DFT results

Formula, Space group, System, Functional, Remark, Result
"ZnO (wurtzite), Ge content 2.08% of cation sites, compensating cation vacancies 2.08% of cation sites", -, "cell relaxed to zero stress, single Zn46GeO48 SQS, all units switched together via the layered hexagonal phase", r2SCAN meta-GGA, the same calculation in r2SCAN+rVV10 missed its lab check; real films switch at far lower fields, "forward-switching intrinsic Ec, from the steepest gradient of the energy–polarization path 17.7 MV/cm; backward intrinsic coercive field (maximum-slope estimate from the switching path) 17.7 MV/cm"
Si–O bond hydrolysis of Si(OH)3-OH in water, -, "no further explicit solvent waters, etchant at 1 M, associative pathway", LC-ωPBE-D3(BJ)/SMD//B3LYP-D4, this method missed its lab check; the change with temperature is unreliable, log10(k_Eyring/s⁻¹) per bond at 80 °C in pure water -8.6; log10(k_Eyring/s⁻¹) per bond at 160 °C in pure water -5.6
aqueous-phase oxidation of Si(SiH3)F2-SiH3 (a model cluster for silicon) by HO2⁻ at the Si-Si bond, -, "6 additional explicit water molecules, 1 M etchant, stepwise oxidation", r2SCAN-D4/SMD//B3LYP-D4, this method missed its lab check; the change with temperature is unreliable; another of the molecules may react from a side branch more easily, log10(k_Eyring/s⁻¹) per bond at 80 °C with 1 mol/L etchant 8.4
t-phase ZrO2 (P42/nmc) with 3.12% Be (cation-site basis) and 1.56% compensating O vacancies (O-site basis), -, "in-plane lattice fixed to the polar phase's (001) plane at 0% biaxial strain, most stable orientation of this phase, one Zr31BeO63 special quasirandom structure", DFT-LDA, the same calculation in r2SCAN+rVV10 missed its lab check, energy relative to the polar orthorhombic Pca2_1 film -9.9 meV per formula unit
clean GaAs(110), -, "reaction H2Se(g) → SeH* + H* (dissociative adsorption; SeH goes to the Ga atom and H to the As atom) at two bonded surface atoms (bare Ga and bare As), 1.35 nm² cell", ωB97M-V//r2SCAN+rVV10, r2SCAN+rVV10 missed its lab check on barriers, "energy barrier measured from the adsorbed state 0.95 eV; ΔETS with reactants at infinite separation as reference 0.22 eV; Ea,rev 1.33 eV"
the gas-phase dissociation Mo(vtms)(CO)4 → Mo(vtms)(CO)3 + CO, -, vtms: vinyltrimethylsilane, PBE0-D3(BJ)//ωB97X-D3(BJ), not checked against measurements; a structure keeps a stray imaginary mode, dissociation energy at 0 K 1.36 eV
amorphous In-Zn oxide (In:Zn = 1:5), -, "O atom (bonded to 1 In and 3 Zn; 3.43 Å from the defect) at an O vacancy holding one H (charge +1; as H on metal; the missing O was bonded to 2 In and 1 Zn; nearest metals Zn at 2.0 Å, In at 2.1 Å, In at 2.5 Å, Zn at 2.8 Å and Zn at 3.2 Å)", r2SCAN meta-GGA, such values missed their lab check; a learned potential made the glass, ¹⁷O quadrupolar coupling constant C_Q -2.95 MHz; ηQ 0.22
"H2O2 adsorption on fluorinated bixbyite Y2O3(111), bridging F coverage 3.1 nm⁻²", -, "coverage 0.52 per nm², reacted: split into O2H (on Y) and H (on O), 1 O-H bond opened", HSE06-D3//r2SCAN+rVV10, not checked against measurements; other products may be lower, "energy of reactive adsorption from the gas phase, negative for exothermic adsorption -2.20 eV"
protonolysis reaction ZrCl4 + CH3CH(CH3)OH → Zr(CH3CH(CH3)O)Cl3 + HCl in the gas phase, -, -, PW6B95-D3(BJ)//ωB97X-D3(BJ), the same calculation in ωB97M-V missed its lab check on transition metals' reaction enthalpies, 298 K reaction enthalpy -10.8 kJ mol⁻¹
non-crystalline SiO2 with 2.1 O–Si(CH3)3 and 2.1 OH per nm², -, "one impact of a neutral 50 eV Ar atom, normal incidence, b(H) = 1.65 Å and b(O) = 0.92 Å, with H 1.5 Å above and O 1.2 Å below the top, Ts = 0 K, taken at maximum projectile force", PBEsol on r2SCAN geometries, "not checked against measurements; one trajectory, not a mean; a learned potential made the glass", potential energy with respect to the substrate at rest and the projectile at infinite separation 11.07 eV
amorphous Ga-Zn oxide (Ga:Zn = 5:1), -, "O atom (bonded to 3 Ga; 2.78 Å from the defect) at interstitial H (charge -1; as a hydroxyl; nearest metals Ga at 2.4 Å, Ga at 2.5 Å, Ga at 2.5 Å, Ga at 2.7 Å and Ga at 2.9 Å)", HSE06 on r2SCAN geometries, such values missed their lab check; a learned potential made the glass; metals trap two of the electrons; includes a lasting rearrangement of the glass, ¹⁷O quadrupolar coupling constant C_Q 5.90 MHz
antipolar orthorhombic (Pbca) Hf0.5Zr0.5O2 doped with 6.25 cat.% Sn, -, "in-plane lattice fixed to the polar phase's (111) plane at +2% biaxial strain, most stable orientation of this phase, one Hf15Zr15Sn2O64 special quasirandom structure", r2SCAN meta-GGA, not checked against measurements, "min(apc, bpc, cpc) 5.078 Å; intermediate pseudocubic lattice constant 5.119 Å; max(apc, bpc, cpc) 5.298 Å"
the aqueous cleavage of the Zr-O bond of Zr(OSiH3)2(OH)-OSiH3 (a cluster model of a silicate of Zr) by H2O2 (keeping its O-O bond), -, "3 further explicit waters, etchant at 1 mol/L, a path on which the metal first binds the new group", ωB97M-V/SMD//B3LYP-D4, "this method missed its lab check; the metal has fewer neighbors than in many solids, so may react far more easily than its film; the metal may hold too few waters; ωB97M-V's barriers on metals are below measured ones; forms with a further bridge, which can be much lower, were left out", "electronic part (gas phase) of the Gibbs activation barrier at 25 °C 64.9 kJ mol⁻¹; continuum solvation contribution to ΔG‡ at 25 °C -37.0 kJ mol⁻¹; ΔZPVE term in ΔG‡ (25 °C) 2.3 kJ mol⁻¹; thermal enthalpy term ΔH‡_therm of the Gibbs energy of activation at 25 °C -4.4 kJ mol⁻¹; entropic component of the activation free energy (−TΔS, 25 °C) 10.9 kJ mol⁻¹"
"layered hexagonal ZnO, held flat, with Al substituted on 8.33% of cation sites and 4.17% of cation sites left vacant for charge compensation", -, "0 GPa, Zn42Al4O48 quasirandom supercell, single configuration", r2SCAN+rVV10, -, mean Bader net atomic charge on zinc 1.31 e; mean Bader net atomic charge on aluminum 2.58 e; mean Bader net atomic charge on oxygen -1.36 e
amorphous HfF4, -, "reaction Hf(OCH3)2* + F* + Si(CH3)3(OCH3)(g) → Hf(OCH3)3* + SiF(CH3)3(g) at a top Hf atom (originally bonded to 6 F), surface unit cell of 1.39 nm²", ωB97M-V//r2SCAN+rVV10, not checked against measurements; one site of one small amorphous model, ligand-uptake reaction energy -0.23 eV
polar orthorhombic (Pca21) Hf0.5Zr0.5O2 with Sc on 9.38% of the cation sites and V on 9.38% of the cation sites, -, "stress-free, one quasi-random Hf13Zr13Sc3V3O64 cell, uniform polarization reversal through the tetragonal structure", r2SCAN+rVV10, not checked against measurements, "ferroelectric switching energy barrier 37.1 meV per formula unit; ΔE between final and initial polarization states, E_final − E_initial, with dopants kept on their original sites -0.9 meV per formula unit; Ps along c (ΔP/2) 44.0 μC/cm²"
clean (100) surface of TiN, -, "C atom (in CO; bonded to O, and to Ti of the surface) of the adsorbed product of the step W(CO)6 → W(CO)5* + CO*, adsorbate coverage of 0.86 per nm²", r2SCAN ΔSCF on r2SCAN+rVV10 geometries, "its lab check passed, but had no case like this; the program warned about the relaxation's electronic state; the product may have lower forms", "C 1s BE (vs. EF, one-point calibration to experiment) 285.90 eV"
ZnS, F-43m, "in tension along [100], other stresses relaxed", DFT (PBEsol), the same calculation in r2SCAN missed its lab check; in r2SCAN an instability sets in before the peak, ideal tensile strength σ_ideal at the first Cauchy stress maximum 30.2 GPa
amorphous In-Zn mixed oxide with a molar In-to-Zn ratio of 1:3, -, "interstitial H (charge 0; as H on metal; nearest metals Zn at 1.8 Å, Zn at 1.8 Å, Zn at 2.4 Å, Zn at 3.0 Å and Zn at 3.1 Å)", HSE06 hybrid DFT, not checked against measurements; a learned potential made the glass; the structure isn't a minimum in HSE06, "energy relative to the mean of the two neighbouring charge states, positive if this form is never stable, counting only the hydride at -1 2.37 eV"
monoclinic HfO2, P21/c, "Y on Hf's site next to Zr on Hf's site, charge 0, spin 1/2, about C1 symmetry, nucleus: O with 2 Hf at 2.14 to 2.16 Å and 1 Y at 2.37 Å, with the most spin", r2SCAN on HSE06 geometries, -, quadrupolar coupling constant χ of oxygen-17 -11.3 MHz; site spin magnetisation (Voronoi-cell integration) 0.642 electrons
reaction Zr(cyclo[CCHCHCHCH])Cl3* → ZrCl3* + cyclo[CCHCHCHCH]* on Al-terminated D023-ZrAl3(110), -, -, harmonic transition-state theory on optB88-vdW//rev-vdW-DF2, the same calculation in rev-vdW-DF2 missed its lab check on barriers, log10(kf/s⁻¹) at 200 °C 0.0; log10(kf/s⁻¹) at 300 °C 2.6; log10(kf/s⁻¹) at 400 °C 4.4; log10 of the reverse reaction rate per site in s⁻¹ at unit coverages and 300 °C 9.3
amorphous In-Ga mixed oxide with a molar In-to-Ga ratio of 3:1, -, "O atom (bonded to 3 In at 2.04 to 2.19 Å), undefected host, quenched structure no. 7", r2SCAN meta-GGA, such values missed their lab check; a learned potential made the glass, ¹⁷O quadrupolar coupling constant C_Q 4.80 MHz; ηQ 0.47
4H-SiC, -, "H(i)-Cl(C) pair, hexagonal C site, spin moment 0 μB in charge state 0 and 1 μB in charge state -1", r2SCAN meta-GGA, a lower electronic state was found; depends on the cell's size; such values missed their lab check, emission linewidth at 0 K for hole capture by the -1 charge state 0.36 eV
Ag_6 cluster on monolayer MoSe2, -, "most favorable adsorption geometry found, cluster unreacted with the surface", HSE06+D3(BJ)//r2SCAN+rVV10, the same calculation in r2SCAN+rVV10 missed its lab check, Eb = [n E_adatom/slab − E_cluster/slab − (n − 1) E_slab]/n 1.01 eV; average energy per atom needed to remove all atoms of the cluster from the surface to vacuum as free atoms 1.88 eV; fragmentation energy into adsorbed clusters of 4 and 2 atoms 2.02 eV